Crystal, System, Method, Density of states within about 0.2 eV of the Fermi level [states/eV per atom], Mean Fermi velocity [10⁵ m/s], Energy relative to the unstrained cell [meV/atom], "Mean in-plane stress, positive in tension [GPa]"
delta′-niobium mononitride, +2% biaxial strain in the (0001) plane, GGA-PBE, 0.236, 4.591, 17.57, 13.05